- MoO3 on ZrNCl: r²SCAN+rVV10 (remark: unreliable, as it has next to no gap) interlayer binding energy per unit area 8.75 meV/Å², interlayer spacing 2.98 Å, interfacial dipole -0.00821 eV
- MoTeS on HfS2: r²SCAN+rVV10 interlayer binding energy per unit area 15.6 meV/Å², interlayer spacing 3.33 Å, interfacial dipole 0.00631 eV
- 1L-MoO3/1L-TeO2: r²SCAN+rVV10 (remark: unreliable, as it has next to no gap) interlayer binding energy per unit area 11.5 meV/Å², interlayer spacing 2.64 Å, interfacial dipole 1.02 eV
- 1L-PdS2/1L-MoSe2: r²SCAN+rVV10 interlayer binding energy per unit area 16.6 meV/Å², interlayer spacing 3.29 Å, interfacial dipole -0.0294 eV
- 1L-MoTe2/1L-WSe2: r²SCAN+rVV10 interlayer binding energy per unit area 17.3 meV/Å², interlayer spacing 3.73 Å, interfacial dipole -0.0392 eV
- 1L-Mo0.75W0.25Te2/1L-ZrS2: r²SCAN+rVV10 (remark: unreliable, as it has next to no gap) interlayer binding energy per unit area 15.8 meV/Å², interlayer spacing 3.57 Å, interfacial dipole -0.232 eV
- WSSe on WSe2: r²SCAN+rVV10 interlayer binding energy per unit area 17.7 meV/Å², interlayer spacing 3.55 Å, interfacial dipole -0.00745 eV
- 1L-ZrSe2/1L-Mo0.25W0.75Te2: r²SCAN+rVV10 (remark: unreliable, as it has next to no gap) interlayer binding energy per unit area 15.8 meV/Å², interlayer spacing 3.61 Å, interfacial dipole 0.221 eV